DFT results

Formula & Space group & Method & Volume [Å³ per atom] \\
\hline
monoclinic Mg₂Rh₂In₃ & C2/m, no. 12 & DFT-r2SCAN & 19.6 \\
triclinic CsPH & P1, no. 1 & r2SCAN+rVV10 & 31.3 \\
CaMgSb2 & Pnma & r2SCAN+rVV10 & 27.6 \\
monoclinic MgPdZn₁₁ & C2/m, no. 12 & DFT-r2SCAN & 15.0 \\
tetragonal La₂Pd₄AgGe₃ & P-4m2, no. 115 & DFT-r2SCAN & 19.8 \\
monoclinic UAsSe₄ & P2/m, no. 10 & r2SCAN+rVV10 & 27.5 \\
Li4PuO5 & I4/m & r2SCAN+U & 9.7 \\
FeNiRhCu & F-43m & DFT-r2SCAN & 12.1 \\
monoclinic KPbAcO₃ & P2₁/m, no. 11 & r2SCAN+rVV10 & 20.0 \\
Ba3GeO5 & R3m & DFT-r2SCAN & 19.5 \\
monoclinic Sr₂Ti₂O₅ & C2/m, no. 12 & r2SCAN+U & 13.6 \\
hexagonal ZrNiAl & P-62c, no. 190 & DFT-r2SCAN & 15.8 \\